Computed values

When a Sr<sub>Zn</sub> center in ZnTe (zinc telluride) [F-43m] is calculated with DFT-HSE06, the d<sub>NN</sub>(Sr–Te) at q = +2 is 3.26 Å, the off-center distance of the Sr dopant, charge state +2 is 1.35 Å, the d<sub>NN</sub>(Sr–Te) at q = 0 is 2.99 Å and the off-center distance of the Sr dopant, charge state 0 is 1.75 Å.